Task: estimate the r²SCAN result for the N-Sn pair (N_i–Sn_Si) in diamond cubic silicon (net spin 1 μB at charge 0 and 0 μB at charge -1, in a metastable form at charge 0) (remark: such values missed their lab check).
Answer: relaxation energy in charge state 0, from the equilibrium geometry of charge state -1 0.19 eV, Huang–Rhys factor on the q = 0 potential energy surface, starting from the q = -1 structure 10, effective phonon energy ħΩ in charge state 0, along the 0/-1 configuration coordinate 18 meV, relaxation energy in charge state -1, from the equilibrium geometry of charge state 0 0.14 eV, Huang–Rhys factor on the q = -1 potential energy surface, starting from the q = 0 structure 7.8 and effective phonon energy ħΩ in charge state -1, along the 0/-1 configuration coordinate 18 meV

Task: estimate the DD-r²SCAN result for the vacancy-Be pair (V_N–Be_Ga) in wurtzite gallium nitride (space group P6_3mc, #186) (net spin 1 μB at charge +1 and 0 μB at charge 0) (remark: one charge is never the lowest (negative U); such values missed their lab check).
Answer: relaxation energy in charge state +1, from the equilibrium geometry of charge state 0 0.91 eV, Huang–Rhys factor on the q = +1 potential energy surface, starting from the q = 0 structure 37, effective phonon energy ħΩ in charge state +1, along the +1/0 configuration coordinate 22 meV, relaxation energy in charge state 0, from the equilibrium geometry of charge state +1 1.01 eV, Huang–Rhys factor on the q = 0 potential energy surface, starting from the q = +1 structure 36 and effective phonon energy ħΩ in charge state 0, along the +1/0 configuration coordinate 25 meV